1. Sr + Sr system (two neutral atoms in free space), lowest-energy electronic state found: scalar-relativistic r²SCAN E(next) − E(lowest) for the electron configurations found at R = 0.5 Å 0.14 eV, E(next) − E(lowest) for the electron configurations found at R = 0.6 Å 0.08 eV, E(next) − E(lowest) for the electron configurations found at R = 0.7 Å 0.27 eV, E(next) − E(lowest) for the electron configurations found at R = 0.8 Å 0.04 eV, E(next) − E(lowest) for the electron configurations found at R = 0.9 Å 0.12 eV, E(next) − E(lowest) for the electron configurations found at R = 1 Å 0.16 eV
2. isolated neutral Sc–Sr atom pair, lowest-energy electronic state found: scalar-relativistic r²SCAN E(next) − E(lowest) for the electron configurations found at R = 0.7 Å 0.46 eV, E(next) − E(lowest) for the electron configurations found at R = 0.8 Å 0.31 eV, E(next) − E(lowest) for the electron configurations found at R = 0.9 Å 0.73 eV, E(next) − E(lowest) for the electron configurations found at R = 1 Å 0.49 eV, E(next) − E(lowest) for the electron configurations found at R = 1.1 Å 0.69 eV, E(next) − E(lowest) for the electron configurations found at R = 1.2 Å 0.03 eV
3. isolated neutral N–Sr atom pair, lowest-energy electronic state found: scalar-relativistic r²SCAN E(next) − E(lowest) for the electron configurations found at R = 0.25 Å 0.10 eV, E(next) − E(lowest) for the electron configurations found at R = 0.3 Å 0.59 eV, E(next) − E(lowest) for the electron configurations found at R = 0.35 Å 0.42 eV, E(next) − E(lowest) for the electron configurations found at R = 0.4 Å 0.64 eV, E(next) − E(lowest) for the electron configurations found at R = 1.8 Å 0.82 eV, E(next) − E(lowest) for the electron configurations found at R = 2 Å 0.12 eV
4. isolated neutral Cl–Ru atom pair, lowest-energy electronic state found: scalar-relativistic r²SCAN E(next) − E(lowest) for the electron configurations found at R = 1 Å 0.33 eV, E(next) − E(lowest) for the electron configurations found at R = 1.2 Å 0.43 eV, E(next) − E(lowest) for the electron configurations found at R = 1.3 Å 0.10 eV, E(next) − E(lowest) for the electron configurations found at R = 1.4 Å 0.04 eV, E(next) − E(lowest) for the electron configurations found at R = 1.5 Å 0.32 eV, E(next) − E(lowest) for the electron configurations found at R = 1.6 Å 0.51 eV
5. isolated neutral K–Sc atom pair, lowest-energy electronic state found: scalar-relativistic r²SCAN E(next) − E(lowest) for the electron configurations found at R = 0.6 Å 0.67 eV, E(next) − E(lowest) for the electron configurations found at R = 0.7 Å 0.94 eV, E(next) − E(lowest) for the electron configurations found at R = 0.8 Å 0.69 eV, E(next) − E(lowest) for the electron configurations found at R = 1 Å 0.60 eV, E(next) − E(lowest) for the electron configurations found at R = 1.1 Å 0.01 eV, E(next) − E(lowest) for the electron configurations found at R = 1.2 Å 0.17 eV
6. isolated neutral Se–Tl atom pair, lowest-energy electronic state found: scalar-relativistic r²SCAN E(next) − E(lowest) for the electron configurations found at R = 0.35 Å 0.36 eV, E(next) − E(lowest) for the electron configurations found at R = 0.4 Å 0.77 eV, E(next) − E(lowest) for the electron configurations found at R = 0.45 Å 0.17 eV, E(next) − E(lowest) for the electron configurations found at R = 0.5 Å 0.55 eV, E(next) − E(lowest) for the electron configurations found at R = 0.6 Å 0.49 eV, E(next) − E(lowest) for the electron configurations found at R = 2.2 Å 0.89 eV
7. isolated neutral S–Hg atom pair, lowest-energy electronic state found: scalar-relativistic r²SCAN E(next) − E(lowest) for the electron configurations found at R = 0.7 Å 0.14 eV, E(next) − E(lowest) for the electron configurations found at R = 2 Å 0.75 eV, E(next) − E(lowest) for the electron configurations found at R = 2.2 Å 0.22 eV, E(next) − E(lowest) for the electron configurations found at R = 2.4 Å 0.24 eV
8. isolated neutral O–Ti atom pair, lowest-energy electronic state found: scalar-relativistic r²SCAN E(next) − E(lowest) for the electron configurations found at R = 1.3 Å 0.30 eV, E(next) − E(lowest) for the electron configurations found at R = 1.4 Å 0.35 eV
9. isolated neutral N–Ne atom pair, lowest-energy electronic state found: scalar-relativistic r²SCAN E(next) − E(lowest) for the electron configurations found at R = 0.7 Å 0.09 eV, E(next) − E(lowest) for the electron configurations found at R = 1.4 Å 0.96 eV, E(next) − E(lowest) for the electron configurations found at R = 1.5 Å 0.16 eV
10. isolated neutral F–Ni atom pair, lowest-energy electronic state found: scalar-relativistic r²SCAN E(next) − E(lowest) for the electron configurations found at R = 1.1 Å 0.48 eV, E(next) − E(lowest) for the electron configurations found at R = 1.2 Å 0.47 eV, E(next) − E(lowest) for the electron configurations found at R = 1.3 Å 0.42 eV, E(next) − E(lowest) for the electron configurations found at R = 1.4 Å 0.36 eV, E(next) − E(lowest) for the electron configurations found at R = 1.5 Å 0.20 eV
11. isolated neutral Tc–Cs atom pair, lowest-energy electronic state found: scalar-relativistic r²SCAN E(next) − E(lowest) for the electron configurations found at R = 1.5 Å 0.04 eV, E(next) − E(lowest) for the electron configurations found at R = 1.6 Å 0.04 eV, E(next) − E(lowest) for the electron configurations found at R = 1.8 Å 0.30 eV, E(next) − E(lowest) for the electron configurations found at R = 2 Å 0.45 eV, E(next) − E(lowest) for the electron configurations found at R = 2.2 Å 0.01 eV, E(next) − E(lowest) for the electron configurations found at R = 2.4 Å 0.12 eV
12. isolated neutral Rb–Pt atom pair, lowest-energy electronic state found: scalar-relativistic r²SCAN E(next) − E(lowest) for the electron configurations found at R = 0.35 Å 0.47 eV, E(next) − E(lowest) for the electron configurations found at R = 0.4 Å 0.48 eV, E(next) − E(lowest) for the electron configurations found at R = 0.45 Å 0.94 eV, E(next) − E(lowest) for the electron configurations found at R = 0.5 Å 0.31 eV, E(next) − E(lowest) for the electron configurations found at R = 0.6 Å 0.71 eV, E(next) − E(lowest) for the electron configurations found at R = 0.7 Å 0.95 eV